formula & space group & case & theory & remark & hole effective mass (harmonic mean over directions) [m₀] \\
\hline
ordered LiCl0.5I0.25Br0.25 & #82 & - & DFT-HSE06 & doubtful & 1.937 \\
AgHgSI & #51 & +1.6% biaxial strain in the (001) plane & DFT (LDA) & - & 1.228 \\
ordered Cs0.25K0.25Na0.5ZnP & #107 & - & N12 & doubtful & 0.524 \\
PdZnC4N4 & #132 & at 3 GPa & DFT-PBEsol & - & 6.269 \\